We ran DFT (r2SCAN) on TaLaO4 [#13] and found that its hole mass (harmonic mean over directions) is 1.882 m_e.
We ran DFT (PBEsol) on MgLiRbF4 [#123] (under 4 GPa) (remark: doubtful) and found that its hole mass (harmonic mean over directions) is 3.323 m_e.
When SiO2 [Ima2] (+2% biaxial strain in the (001) plane) is calculated with DFT (PBEsol) (remark: doubtful), the hole mass (harmonic mean over directions) is 3.106 m_e.
We ran DFT (PBE) on Al2LuYO6 [#164] and found that its hole mass (harmonic mean over directions) is 1.204 m_e.
We ran DFT (PBEsol) on Nb2ScCsO7 [#123] (remark: doubtful) and found that its hole mass (harmonic mean over directions) is 1.294 m_e.
When AgCuKI3 [#25] is calculated with PBE+D3, the hole mass (harmonic mean over directions) is 1.647 m_e, the shear modulus (Hill average) is 5.22 GPa and the Young's modulus (Hill average) is 14.58 GPa.
We ran DFT (PBE) on Hf2LaNaO6 [#121] and found that its hole mass (harmonic mean over directions) is 1.225 m_e.
We ran DFT (r2SCAN) on Zn3Mg2O5 [#8] (under biaxial strain of -1% in the (001) plane) (remark: doubtful) and found that its hole mass (harmonic mean over directions) is 0.845 m_e.
When HfZrGeO6 [P3m1] is calculated with DFT (PBE), the hole mass (harmonic mean over directions) is 0.991 m_e.
When LaSc2BiO6 [R3] is calculated with r²SCAN+D3(BJ)-ATM, the hole mass (harmonic mean over directions) is 5.788 m_e, the shear modulus (Hill average) is 68.49 GPa, the Young's modulus (Hill average) is 174.8 GPa, the elastic constant C11 is 266.9 GPa and the elastic constant C12 is 127.9 GPa.
We ran DFT (PBEsol) on NbAlSr2O6 [#123] (under biaxial strain of -1% in the (100) plane) (remark: doubtful) and found that its hole mass (harmonic mean over directions) is 1.228 m_e.
When AgP2 [#14] (under biaxial strain of +1% in the (001) plane) is calculated with PBEsol+D3, the hole mass (harmonic mean over directions) is 0.283 m_e.
We ran GLLB-SC on PbSiO3 [#221] (under biaxial strain of +0.8% in the (111) plane) and found that its hole mass (harmonic mean over directions) is 0.623 m_e.
When Al5B2P7 [#44] (under biaxial strain of +3% in the (001) plane) is calculated with DFT (PBE), the hole mass (harmonic mean over directions) is 0.316 m_e.
When MoW3O12 [#99] (under 16 GPa) is calculated with DFT (PBE) (remark: doubtful), the hole mass (harmonic mean over directions) is 1.595 m_e.
When CaCH2O3Cl [#12] is calculated with DFT-LDA (remark: doubtful), the hole mass (harmonic mean over directions) is 2.634 m_e.
We ran PBE+D3 on Ga3P2As [#156] and found that its hole mass (harmonic mean over directions) is 0.178 m_e.
We ran DFT (PBE) on Al3Ga2YN6 [#156] and found that its hole mass (harmonic mean over directions) is 0.865 m_e.
We ran PBE+D3(BJ) on Mo4SSe7 [#8] (+1.6% strain along the [010] axis, no transverse cell relaxation) and found that its hole mass (harmonic mean over directions) is 0.865 m_e, its energy relative to the unstrained cell is 2.645 meV/atom and its uniaxial stress, positive in tension is 2.852 GPa.
When NaIO2F2 [#63] is calculated with vdW-DF2 (remark: doubtful), the hole mass (harmonic mean over directions) is 2.734 m_e.
When ScBiAu2O4 [#164] (with the lattice vectors of Au2BiGaO4) is calculated with DFT (PBEsol), the hole mass (harmonic mean over directions) is 0.347 m_e.
We ran DFT (PBEsol) on Cd5S4Se [#44] (uniaxial strain ∥ [001]: -2.4%) and found that its hole mass (harmonic mean over directions) is 0.254 m_e, its energy relative to the unstrained cell is 1.279 meV/atom and its uniaxial stress, positive in tension is -0.596 GPa.
We ran DFT (r2SCAN) on SnSiC2 [#186] and found that its hole mass (harmonic mean over directions) is 0.499 m_e.
We ran GFN1-xTB (tight binding) on GeSi2N4 [#11] and found that its hole mass (harmonic mean over directions) is 2.095 m_e.